DFT results

| Crystal | Space group | Theory | Remark | Result |
|---|---|---|---|---|
| HfTi<sub>3</sub>O<sub>8</sub> | P-1 | r²SCAN+rVV10 | - | formation energy -3.46 eV per atom |
| Na<sub>3</sub>MnO<sub>4</sub> | Pmn2<sub>1</sub> | r²SCAN+U | the magnetic order is undecided | largest atomic moment 1.57 μB; magnetisation 0.20 T; lead of parallel spins over the best other order 0.0 meV per magnetic atom |